Calculated properties

ZnAlPSe (R3m, No. 160) by r2SCAN → energy of formation -0.79 eV per atom